Calculated properties

crystal & space group & system & functional & remark & result \\
\hline
PtNiGe2 & Pmn21 & (100) surface, 3.6 Å film & GGA-PBEsol & - & average nearest-neighbor distance ⟨d$_{NN}$⟩ 2.458 Å; slab thickness d between the centres of the outermost atoms 2.783 Å; minimum nearest-neighbour distance 2.458 Å \\
monoclinic lead tin oxide PbSn$_{2}$O$_{3}$ (010) surface & P2$_{1}$/m, No. 11 & 5.9 Å thick layer & MACE-MPA-0 (machine-learned potential) & - & surface energy 0.5 J/m^2 \\
hexagonal Hf-Nb-Al compound Hf$_{3}$Nb$_{2}$Al$_{3}$ & P6$_{3}$/mcm, No. 193 & Mo atom occupying a Nb lattice site, 1 of 8 replaced & GGA-PBEsol & - & DOS within ~0.4 eV of E$_{F}$ 0.698 states/eV per atom \\
δ′-dititanium nitride & - & - & GGA-PBEsol & - & DOS within ~0.4 eV of E$_{F}$ 0.493 states/eV per atom \\
trigonal Ge$_{3}$Si$_{5}$ & P3m1, No. 156 & Ga atom occupying a Ge lattice site (site 3 of 3), 1 of 12 replaced & SevenNet-0 (machine-learned potential) & - & substitutional energy 0.2 eV \\
monoclinic TaNb$_{3}$AsP$_{3}$ & Cm, No. 8 & - & r2SCAN meta-GGA & - & DOS within ~0.4 eV of E$_{F}$ 0.208 states/eV per atom \\
trigonal barium disilicide (11$\bar{2}$0) surface & - & 12.2 Å thick layer & r2SCAN meta-GGA & - & electron work function 3.0 eV \\
Bi$_{2}$BrI$_{2}$Cl$_{3}$ & - & 2D slab & MS2 & doubtful: it includes the strain energy of another functional's geometry & enthalpy of mixing from the two-dimensional end members Bi$_{2}$BrI$_{5}$ and Bi$_{2}$BrCl$_{5}$ of the same structure type 6.612 meV/atom \\